Simulation summary

Calculations on Au3Ge2Si3P6 (I-43m) with DFT (r2SCAN) yield a magnetization M of 0.00 Bohr magnetons per atom.
Calculations on B4CrFeNi2 (Pmm2) with DFT (r2SCAN) yield a magnetization M of 0.00 Bohr magnetons per atom.
Calculations on LuHfTaO3 (P-6) with DFT (r2SCAN) yield a magnetization M of 0.00 Bohr magnetons per atom.
With DFT (r2SCAN), we obtain for N2ScZr (I41/amd) a magnetization M of 0.00 Bohr magnetons per atom.